First-principles data

At the r²SCAN + T-matrix and Boltzmann transport level, C-site Ga (Ga_C) in zinc-blende SiC (charge +2, 3 unpaired electrons, no free-carrier scattering, 1e20 defects/cm³) (remark: this method missed its lab check on dopants that give free carriers; the defect's scattering is probably a little low; leaves out scattering by the defect's spin or reorientation) shows a mean phonon-defect scattering rate (2 THz) of 0.69 ns⁻¹, a mean phonon-defect scattering rate (3 THz) of 8.1 ns⁻¹, a mean phonon-defect scattering rate (4 THz) of 390 ns⁻¹, a mean phonon-defect scattering rate (6 THz) of 60 ns⁻¹, a mean phonon-defect scattering rate (8 THz) of 120 ns⁻¹ and a mean phonon-defect scattering rate (12 THz) of 120 ns⁻¹.